{"formula": "Cr2Ni13", "sg": "#2", "case": "neutral vacant Ni site (site 7 of 7), 30-atom cell, Ni-rich", "xc": "PET-OMat-S (machine-learned potential)", "ΔEf [eV]": 1.62}
{"formula": "Pd8CdAu7Bi2", "sg": "#8", "xc": "MACE-MPA-0 (machine-learned potential)", "bulk modulus K [GPa]": 121}